First-principles data

1. Sr2RhPtZn (Imm2): r2SCAN field gradient Vzz (Pt) -35.0 ×10²¹ V/m², field gradient's asymmetry (Pt) 0.72
2. tetragonal Cr$_{3}$FeAl$_{2}$ (P4mm): r²SCAN+SOC magnetic anisotropy constant -0.39 MJ/m³, magnetic anisotropy energy -0.048 meV per magnetic atom
3. triclinic Sm$_{6}$IrBr$_{10}$ (P-1): r²SCAN+rVV10 nearest neighbours (Sm–Ir) 2.68 Å, nearest neighbours (Sm–Br) 2.84 Å
4. Cd2Os(CN)6 (P-31m), at 300 K: r2SCAN lattice thermal conductivity (a) 2.6 W/(m K), lattice thermal conductivity (b) 2.6 W/(m K), lattice thermal conductivity (c) 3.1 W/(m K)